Compound  Space group  System  Method  Remark  Result
gas-phase reaction BiH2Br → BiH2 + Br  -  -  r2SCAN-D4//PBE0-D3(BJ)  not checked against measurements  bond-breaking enthalpy at 298 K 252.3 kJ/mol
zinc-blende AlSb  -  Zr replacing Al  DD-RSH-CAM  -  nearest-neighbour Zr–Sb distance, charge state +1 2.78 Å; Zr dopant offset from the lattice site at q = +1 0.17 Å; nearest-neighbour Zr–Al distance, charge state -1 2.88 Å; Zr dopant offset from the lattice site at q = -1 2.41 Å; nearest-neighbour Zr–Al distance, charge state -2 2.81 Å; Zr dopant offset from the lattice site at q = -2 2.56 Å
interstitial Rh in a-SiN:H with 20 at.% H  -  in charge state +1, mean value across supercells  r2SCAN+rVV10 on r2SCAN geometries  not checked against measurements; the glass is a bond-switching model; a lower path may be missing; a saddle is unconfirmed  barrier for 10 Å migration out of its deepest site 3.11 eV
α-Al2O3  -  complex formed by an Al vacancy and Ge replacing Al, charge +1, spin 3/2, about C3 symmetry, nucleus: Al with 6 O at 1.82 to 2.00 Å, 1.93 Å from the atom with the most spin, mean of 3 alike  r2SCAN on HSE06 geometries  a state with opposed spins is lower; the ground state is unsure; the isotropic part lacks core polarization  isotropic ²⁷Al HFCC -7.33 MHz; b(²⁷Al) = (A_∥ − A_iso)/2 0.39 MHz
a-InGaZnO (In:Ga:Zn = 1:4:1)  -  Ga atom (bonded to 4 O; 3.23 Å from the defect) at interstitial H (charge -1; as H on metal; nearest metals Ga at 1.6 Å, Ga at 2.9 Å, Ga at 3.1 Å, In at 3.2 Å and In at 3.2 Å)  r2SCAN  such values missed their lab check; a learned potential made the glass; usually not the lowest form at this charge; includes a lasting rearrangement of the glass; the sign means little, as η is near 1  NQCC C_Q for Ga-71 -12.1 MHz; electric field gradient asymmetry parameter 0.90
4H-SiC  P63mc  Nb on C's site, on the 2a site with 4 Si neighbours at a mean 1.89 Å  r2SCAN  the spin is unsure  N_unpaired (q = +2) 1; N_unpaired (q = +1) 0.0; N_unpaired (q = 0) 1; N_unpaired (q = -1) 0.0; Nb local moment for q = +2 (PAW sphere) 0.60 Bohr magnetons
beta-N4Si3  P63/m  Ge replacing N, charge -2, spin 1/2, on the N site with 3 Si at a mean 1.74 Å, about Cs symmetry, nucleus: Si with 4 N at 1.67 to 1.74 Å, 3.05 Å from the atom with the most spin, mean of 2 alike  PBEsol on HSE06 geometries  this charge is never the stable one  Voronoi atomic spin population ρ 0.034 electrons
CH2NC* dissociation to CH2* + CN* on β-Mo2N(001) (Mo/N termination)  -  -  RPBE//rev-vdW-DF2  not checked against measurements; the program warned about an electronic state  reaction energy with each species adsorbed separately -0.26 eV
decomposition step of surface-bound cyclic CH2CH2CH2CH2CH2CH2 to cyclic CH2CH2CH2CH2CH2CH plus adsorbed H on Mo(321)  -  -  rev-vdW-DF2  this method missed its lab check  E_a from the adsorbed reactant 0.59 eV; transition-state energy referenced to the vapour-phase reactant -0.10 eV
reaction NH* + O* → OH* + N* on Si-terminated CoSi2(111) precovered with 16.1 Si per nm²  -  in-plane cell area 1.12 nm²  harmonic transition-state theory on RPBE//rev-vdW-DF2  -  log10 of the forward rate constant in s⁻¹ at 200 °C, per site at unit coverages 10.7; log10 of the forward rate constant in s⁻¹ at 300 °C, per site at unit coverages 11.1; log10 of the forward rate constant in s⁻¹ at 400 °C, per site at unit coverages 11.3
aqueous cleavage of the Si-O bond of Si(CH=CH2)(OH)2-OSiH3 (a cluster model of a low-k film or a silane's monolayer) by H3PO4  -  3 additional explicit H₂O, etchant at 1 mol L⁻¹, associative reaction path  r2SCAN-D4/SMD//B3LYP-D4  this method missed its lab check  ΔG of the reactant complex vs. separated reactants (25 °C) 12.9 kJ/mol; ΔG of TS1 for Si-O bond formation at 25 °C with respect to the separate reactants 50.8 kJ/mol; Gibbs energy change from the separated reactants to the first intermediate (adduct) at 25 °C 46.4 kJ/mol; Gibbs free energy of the second transition state (H transfer) relative to the separated reactants at 25 °C 72.2 kJ/mol; ΔG of the second intermediate vs. separated reactants (adduct, 25 °C) 63.4 kJ/mol; G(product complex) − G(separated reactants) at 25 °C 14.3 kJ/mol
bare Ru(0001)  -  reaction CHO2* → CHO* + O* at a full inhibitor layer of HCOOH (bound by HCOOH → CHO2* + ½ H2; 7.6 per nm²), 1.57 nm² cell  r2SCAN+rVV10  this method missed its lab check on layers' densities and losses; a higher saddle may lie on the way  ΔE‡ 2.16 eV
gas-phase dissociative electron attachment e⁻ + EtCp → C5H4⁻ (SMILES [C]1C=CC=C1) + C2H5  -  parent molecule: ethylcyclopentadienyl radical  PBE0-D3(BJ)//ωB97X-D3(BJ)  not checked against measurements  thermochemical threshold E_th(0 K) 2.66 eV
surface decomposition of SiH2F* to SiH2* + F* on the Si termination of TiSi2(111) in the C54 phase  -  -  RPBE//rev-vdW-DF2  not checked against measurements  reaction energy with each species adsorbed separately -0.06 eV
bare NiAl(110)  -  surface Al atom (bonded to 6 Ni and 4 Al, and to Cl of the adsorbate; 0.1 Å above the adsorbate-free surface's top heavy atom; one of 4 alike) beside intact adsorbed TaCl5, coverage 1.08 per nm²  RPBE ΔSCF on r2SCAN+rVV10 geometries  its lab check passed, but had no case like this; its calibration, in a metal, may not carry over  binding energy E_b of the aluminum 2p3/2 level with respect to the Fermi energy after calibration to one experimental line 72.88 eV
a-InGaZnO (In:Ga:Zn = 3:2:1)  -  In atom (neighbours O at 2.08, 2.09, 2.12, 2.16 and 2.17 Å; nearest metal In at 3.28 Å; 4.8 Å from the defect) at an O vacancy (charge +1; the missing O was bonded to 3 In; nearest metals In at 2.1 Å, In at 2.4 Å, In at 3.2 Å, In at 3.3 Å and Ga at 3.5 Å)  r2SCAN  not checked against measurements; a learned potential made the glass; it may ionize in a larger cell; this method's Ga and In couplings were 30 to 70% too small in two measured radicals; the isotropic part lacks core polarization; this form is never the stable one in HSE06  ¹¹⁵In Fermi contact hyperfine coupling 288 MHz; weakest principal hyperfine coupling to the indium-115 nucleus 285 MHz; principal hyperfine parameter A_ii of ¹¹⁵In (second largest in magnitude) 286 MHz; ¹¹⁵In hyperfine coupling tensor principal component (largest in magnitude) 294 MHz
Ti-terminated C49 TiSi2(010) / 7 atomic planes of N-terminated rock-salt TiN(111) / Ti-terminated C49 TiSi2(010) junction  -  layers bottom-up, 3:5:3 surface cells, max. strain 2.2%, close-packed directions parallel  PBEsol  the same calculation in r2SCAN missed its lab check; an idealized interface; a lower structure may exist  W_ad (TiN/upper TiSi2) 4.12 J/m^2
the gas-phase reaction [Ga(vinyl)Cl2]2 → 2 Ga(vinyl)Cl2  -  -  ωB97M-V//PBE0-D3(BJ)  not checked against measurements  heat of dissociation at 298 K 90.6 kJ/mol; ΔG (298 K, 1 bar) 36 kJ/mol; ΔG (500 K, 1 bar) -4 kJ/mol; ΔG (700 K, 1 bar) -44 kJ/mol
gaseous RuBr(CO)3  -  name: bromotricarbonylruthenium  B2GP-PLYP-D3(BJ)//ωB97X-D3(BJ)  not checked against measurements  vertical ionisation energy (VIE) 9.08 eV; adiabatic ionization energy (AIE) 7.95 eV; vertical electron affinity (VEA) 2.93 eV; AEA 3.26 eV; first VDE of the corresponding monoanion 3.98 eV
amorphous In-Ga-Zn oxide (In:Ga:Zn = 4:2:3)  -  O atom (bonded to 1 In, 1 Ga and 2 Zn at 1.85 to 2.24 Å), defect-free, quenched sample 5  HSE06 on r2SCAN geometries  such values missed their lab check; a learned potential made the glass  ¹⁷O quadrupole coupling constant (C_Q) -2.52 MHz
bare Cu(111) surface  -  C atom (bonded to 3 H and C; one of 2 alike) of intact adsorbed acetone, surface coverage 1.14 nm⁻²  PBEsol ΔSCF on r2SCAN+rVV10 geometries  not checked against measurements  core-level C 1s binding-energy shift (relative to C bonded to 3 H and C in gaseous acetone, after adding the adsorbate-free surface's work function) -1.10 eV
bare molybdenum(110) versus amorphous HfO2, OH coverage 6.7 nm⁻²  -  initial uptake of tetrakis(dimethylamido)hafnium with no inhibitor, precursor gas at 10 Pa  transition-state theory on r2SCAN+rVV10 (no better than guessing on published processes)  this method missed its lab check on sticking probabilities; first steps on ideal surfaces, not a film's selectivity; one patch of a glass that a learned potential made; this approach missed its lab check on selectivity; uptake on Mo(110) may be too high  log10 of the Mo(110)/HfO2 uptake rate ratio at 150 °C 0.0; log10 of the Mo(110)/HfO2 uptake rate ratio at 250 °C 0.0; log10 of the Mo(110)/HfO2 uptake rate ratio at 350 °C 0.0
Zn and W co-doped wurtzite GaN (25% and 8.33% of cation sites, respectively)  -  0 GPa, Ga32Zn12W4N48 quasirandom supercell, single configuration  HSE06  not checked against measurements  longitudinal acoustic velocity along c (open circuit) 6.99 km/s
pristine rutile TiO2(110)  -  etch step CCl4(g) → CCl2 (on 1 O) + 2 Cl (each on 1 Ti) (CCl4 breaking its C-Cl bond), surface area of 1.15 nm² per cell  HSE06-D3(BJ)//r2SCAN+rVV10  not checked against measurements; sensitive to the slab's thickness  adsorption energy E_ads prior to reaction, with negative values for exothermic adsorption -0.82 eV; reaction energy from the separated reactants to the product -2.81 eV